First-principles data

Electrons in F6GeZn2 [P-31m, #162] was studied in r²SCAN with spin–orbit coupling, where its (S²σ/τ)_max at T = 900 K subject to abs(S) ≥ 100 μV/K equals 17 ×10¹⁰ W/(m K² s).
Within HSE06 with spin–orbit coupling, electrons in La3YZr4O14 [R-3m] is found to have a largest ratio of power factor to scattering time at 300 K of 3.4 ×10¹⁰ W/(m K² s), a largest ratio of power factor to scattering time at 600 K of 8.4 ×10¹⁰ W/(m K² s) and a largest ratio of power factor to scattering time at 900 K of 12 ×10¹⁰ W/(m K² s).
Holes in Cd4TeSe3 [P-43m] was studied in r²SCAN with spin–orbit coupling (remark: The undoped crystal's own electrons and holes change the coefficient by 10 μV/K or more up to 10¹⁸ per cm³ at 900 K, and the second set's often at heavier doping and lower temperature too. Those values hang on the gap, and on giving electrons and holes the same relaxation time. r2SCAN usually makes a gap too narrow. HSE06 gives these bands a gap of 1.21 eV), where its (S²σ/τ)_max at T = 600 K subject to abs(S) ≥ 100 μV/K equals 20 ×10¹⁰ W/(m K² s).
Within r²SCAN with spin–orbit coupling, electrons in Bi2O6S [C2/c, #15] is found to have a (S²σ/τ)_max at T = 300 K subject to abs(S) ≥ 100 μV/K of 4.4 ×10¹⁰ W/(m K² s).
Within HSE06 with spin–orbit coupling, electrons in potassium titanium fluoride (K2TiF6) [P63mc, #186] (remark: The electrons are so heavy that they may hop rather than move in bands, which the calculation assumes) is found to have a largest ratio of power factor to scattering time at 300 K of 5.1 ×10¹⁰ W/(m K² s), a largest ratio of power factor to scattering time at 600 K of 3.4 ×10¹⁰ W/(m K² s) and a largest ratio of power factor to scattering time at 900 K of 2.5 ×10¹⁰ W/(m K² s).
Holes in chalcopyrite CdGeAs2 [I-42d] was studied in HSE06 with spin–orbit coupling, where its (S²σ/τ)_max at T = 300 K subject to abs(S) ≥ 100 μV/K equals 4.5 ×10¹⁰ W/(m K² s) and its (S²σ/τ)_max at T = 600 K subject to abs(S) ≥ 100 μV/K equals 22 ×10¹⁰ W/(m K² s).
Electrons in TaRuP [Pnma] was studied in r²SCAN with spin–orbit coupling (remark: The undoped crystal's own electrons and holes change the coefficient by 10 μV/K or more up to 10²¹ per cm³ at 300 K, up to 10²¹ at 600 K and up to 10²¹ at 900 K, and the second set's often at heavier doping and lower temperature too. Those values hang on the overlap, and on giving electrons and holes the same relaxation time. r2SCAN can close a real gap. HSE06 gives these bands no gap), where its largest ratio of power factor to scattering time at 300 K equals 0.026 ×10¹⁰ W/(m K² s), its largest ratio of power factor to scattering time at 600 K equals 0.31 ×10¹⁰ W/(m K² s) and its largest ratio of power factor to scattering time at 900 K equals 0.79 ×10¹⁰ W/(m K² s).
Electrons in sulvanite-type Cu3Se4Ta was studied in r²SCAN with spin–orbit coupling, where its largest ratio of power factor to scattering time at 300 K equals 15 ×10¹⁰ W/(m K² s), its largest ratio of power factor to scattering time at 600 K equals 31 ×10¹⁰ W/(m K² s) and its largest ratio of power factor to scattering time at 900 K equals 37 ×10¹⁰ W/(m K² s).
Within HSE06 with spin–orbit coupling, holes in alpha-NbO2 (remark: The holes are so heavy that they may hop rather than move in bands, which the calculation assumes) is found to have a largest ratio of power factor to scattering time at 300 K of 8.6 ×10¹⁰ W/(m K² s), a largest ratio of power factor to scattering time at 600 K of 17 ×10¹⁰ W/(m K² s) and a largest ratio of power factor to scattering time at 900 K of 19 ×10¹⁰ W/(m K² s).
Electrons in barium zirconium titanium oxide (Ba2ZrTiO6) [Fm-3m, #225] was studied in HSE06 with spin–orbit coupling, where its largest ratio of power factor to scattering time at 300 K equals 23 ×10¹⁰ W/(m K² s), its largest ratio of power factor to scattering time at 600 K equals 64 ×10¹⁰ W/(m K² s) and its largest ratio of power factor to scattering time at 900 K equals 100 ×10¹⁰ W/(m K² s).
Within r²SCAN with spin–orbit coupling, holes in yttrium bismuth selenide (YBiSe3) [P21/m, #11] (remark: The undoped crystal's own electrons and holes change the coefficient by 10 μV/K or more up to 10¹⁸ per cm³ at 900 K, and the second set's often at heavier doping and lower temperature too. Those values hang on the gap, and on giving electrons and holes the same relaxation time. r2SCAN usually makes a gap too narrow. HSE06 gives these bands a gap of 1.04 eV) is found to have a largest ratio of power factor to scattering time at 300 K of 5.0 ×10¹⁰ W/(m K² s), a largest ratio of power factor to scattering time at 600 K of 11 ×10¹⁰ W/(m K² s) and a largest ratio of power factor to scattering time at 900 K of 21 ×10¹⁰ W/(m K² s).
Electrons in ordered Ga0.5Al0.5Sb [I-42d, #122] was studied in HSE06 with spin–orbit coupling, where its (S²σ/τ)_max at T = 300 K subject to abs(S) ≥ 100 μV/K equals 22 ×10¹⁰ W/(m K² s).